Simulation summary

Crystal, Symmetry, System, Theory, Remark, Result, measured
RhScAl2S6, R-3, -, r²SCAN, -, crystal density 3.526 g/cm3; average nearest-neighbor distance ⟨dNN⟩ 2.408 Å; lattice parameter a 6.135 Å; c 17.09 Å; average distance between Al and its 6 nearest neighbours 2.437 Å; average distance between Sc and its 6 nearest neighbours 2.540 Å, -
Y2ScInN4, Pmm2, -3.6% axial strain in the [001] direction, GGA-PBEsol, -, volume 12.8 Å3/atom, -
ScIrCoIn, F-43m, -, HSE, -, theoretical bandgap 0.00 eV, -
MgZn4Se5, I-4, -, GGA-PBEsol, -, static relative permittivity 9.6, -
Sr3SSe2, P-3m1, -, GGA-PBEsol, -, polarization-averaged long-wavelength refractive index 2.285; birefringence Δn (ne − no) -0.004, -
In2GaAlTe4, C2, -, LDA, -, theoretical bandgap 0.64 eV, -
bismuth orthotantalate, I41/a, -, r²SCAN, -, lattice parameter a 5.324 Å; c 11.32 Å; crystal density 9.396 g/cm3; average nearest-neighbor distance ⟨dNN⟩ 1.968 Å, BiTaO4 (phase not stated): density 9.149 g/cm³ (from XRD lattice parameters)
TaWV2C4, P3m1, -, PET-OMat-S (machine-learned potential), -, elastic stiffness c44 120.6 GPa; Poisson's ratio (Voigt–Reuss–Hill average) 0.277; longitudinal sound speed in the polycrystalline material 7.142 km s⁻¹; S-wave velocity of the polycrystalline material 3.964 km s⁻¹; ΘD (elastic) 607.0 K, -
Al6P5As, P-4m2, +1.6% axial strain in the [001] direction, GGA-PBEsol, -, lowest q = 0 optical phonon frequency ν_opt (minus sign if imaginary) 75.86 cm-1; mean phonon thermal conductivity κph at a temperature of 300 K 42.12 W m⁻¹ K⁻¹; phonon thermal conductivity κph in the plane normal to c at 300 K 48.00 W m⁻¹ K⁻¹; κph ∥ c at 300 K 30.36 W m⁻¹ K⁻¹; Tr(κL)/3 at 300 K with zero isotopic mass variance 42.12 W m⁻¹ K⁻¹, -
In2Sb2TeS3Se2, Pm, -, rSCAN, doubtful: it includes the strain energy of another functional's geometry, excess enthalpy over a mechanical mixture of P21/m InSbS2Se and P21/m InSbTe2Se 43.15 meV/atom, -
W5Ti3, P-4m2, -, GGA-PBEsol, -, K0 235 GPa, -
TiV2Co6Sn3, Immm, pressurized to 4 GPa, r²SCAN, -, net magnetic moment μ 0.67 Bohr magnetons per atom, -
FeB-type hafnium monosilicide, Pnma, -, optB86b-vdW, -, theoretical bandgap 0.00 eV, -
Mg3Mn2HgTe6, P3m1, -, GGA-PBEsol, not the ground state, volume 32.5 Å3/atom, -
Ag4Au2TaNbS8, P-4m2, -, SevenNet-0+D3(BJ) (machine-learned potential), without LO-TO splitting, highest phonon wavenumber at q = 0 (without LO–TO splitting) 362 cm-1, -
BaAgI2Br, C2, -, PET-OMat-S (machine-learned potential), -, volume 40.6 Å3/atom, -